Computed values

r2SCAN meta-GGA run on Hf3TiS8, two-dimensional crystal finished: electron affinity (EA) = 5.63 eV
HSE06 hybrid DFT run on cubic spinel ZnGa2O4 finished: mean atomic volume = 10.4 Å^3/atom
rev-vdW-DF2 run on Hf2VS2Se4 (Cm, No. 8), biaxially strained by +1% in the (001) plane finished: near-Fermi-level density of states (DOS, window half-width ≈ 0.2 eV) = 0.516 states/eV per atom, spin polarization around the Fermi energy = 82.23 %, largest atomic spin magnetic moment = 1.202 Bohr magnetons, strain energy = 1.670 meV atom⁻¹, average in-plane stress (tensile positive) = 1.168 GPa
optB88-vdW run on PtNi2Pb4 (R-3m, No. 166) finished: near-Fermi-level density of states (DOS, window half-width ≈ 0.2 eV) = 0.483 states/eV per atom
RS-DDH run on YScSe2O6F2 (Pm, No. 6), biaxially strained by +1.6% in the (010) plane finished: computed electronic band gap = 6.54 eV
PET-OMat-S+D3(BJ) (machine-learned potential) run on Na4Y2ScInS8 (C2/m, No. 12), biaxially strained by +1% in the (100) plane finished: mean atomic volume = 21.3 Å^3/atom
optB86b-vdW run on FeNiAs (P-62m, No. 189), up-up-down magnetic order finished: total magnetic moment per atom = 0.14 Bohr magnetons per atom
GGA-PBEsol run on Nb2O5 (Pmma), +2% biaxial strain in the (001) plane finished: computed electronic band gap = 1.25 eV; vs measured: unstrained Nb2O5 (phase not stated): band gap 3.4 eV (approximate)
r2SCAN meta-GGA run on V5Ta (P-62m, No. 189) finished: mean atomic volume = 14.5 Å^3/atom
GGA-PBEsol run on HgCd3Se4 (R3m, No. 160) finished: mean atomic volume = 28.4 Å^3/atom
vdW-DF-C09 run on Co2AgS4 (Fd-3m, No. 227), at a pressure of 2.5 GPa finished: near-Fermi-level density of states (DOS, window half-width ≈ 0.4 eV) = 0.549 states/eV per atom
rVV10 run on C6H8S4 (P1, No. 1), at a pressure of 4 GPa (remark: doubtful) finished: directionally averaged hole effective mass (harmonic mean) = 2.079 mₑ